With LAK, we obtain for ordered Si<sub>0.375</sub>Ge<sub>0.625</sub> (Pmm2, #25) (+1.5% biaxial strain parallel to (100)) a computed smallest direct gap of 1.039 eV.
Calculations on rhombohedral BiFeO<sub>3</sub> (R3c, #161) ([0001] axis strained uniaxially by +3%) with r2SCAN (remark: not the ground state) yield a lattice constant a of 5.577 Å, a lattice constant c of 14.40 Å, a density of 8.035 g/cm³, a mean distance to the nearest neighbour of 2.003 Å, a shortest distance from Fe to its first shell of neighbours of 1.937 Å and a longest distance from Fe to its first shell of neighbours of 2.205 Å. Experimentally, unstrained BiFeO3 (rhombohedral R3c) has a density of 8.33 g/cm³ (powder, X-ray density, XRD Rietveld). Experimentally, unstrained BiFeO3 (rhombohedral perovskite, R3c) has a = 5.56, c = 13.75 Å (298 K, X-ray diffraction).
Calculations on VS<sub>2</sub> (P-3m1, #164) with optB88-vdW yield a bulk modulus of 50 GPa.
With PBE, we obtain for Cd<sub>2</sub>HgS<sub>2</sub>Se (P3m1, #156) a lowest optical phonon at the zone centre (negative if imaginary) of 27.61 cm⁻¹.
With r2SCAN, we obtain for tetragonal K<sub>2</sub>TeBr<sub>6</sub> a density of 3.681 g/cm³, a mean distance to the nearest neighbour of 2.880 Å, a lattice constant a of 7.449 Å, a lattice constant c of 11.14 Å and a mean distance from the Te site to its 6 nearest neighbours of 2.718 Å.
With PBE+D3(BJ), we obtain for MoVS<sub>2</sub>Se<sub>2</sub> (P3m1, #156) (-2.4% biaxial strain parallel to (0001)) a strain normal to the (0001) plane of 1.111 %.
Calculations on ordered In<sub>0.5</sub>Ga<sub>0.5</sub>P (P3m1, #156) (-2.4% biaxial strain parallel to (0001)) with r2SCAN yield a volume of 22.1 Å³/atom.
With LAK, we obtain for rock-salt HfN (Fm-3m) a density of states within about 0.2 eV of the Fermi level of 0.302 states/eV per atom and a mean Fermi velocity of 10.95 10⁵ m/s.
Calculations on LiPdO<sub>6</sub>Cl (P312, #149) with PBE yield a shear modulus (Hill average) of 27.33 GPa, a Young's modulus (Hill average) of 72.77 GPa, an elastic constant C11 of 241.2 GPa, an elastic constant C12 of 97.48 GPa and an elastic constant C13 of 10.40 GPa.
With PET-OMat-S (machine-learned potential), we obtain for Pr2CuO4 (I4/mmm) (+1.2% shear strain between [100] and [001]) an energy relative to the unstrained cell of 0.221 meV/atom and a shear stress of 0.409 GPa.
With PBEsol, we obtain for Hf<sub>2</sub>N<sub>2</sub>O (P-1, #2) a volume of 12.3 Å³/atom.
With r2SCAN, we obtain for CuO (P4<sub>2</sub>/mmc, #131) (+0.75% biaxial strain parallel to (001)) a density of states within about 0.2 eV of the Fermi level of 0.546 states/eV per atom and a mean Fermi velocity of 3.003 10⁵ m/s.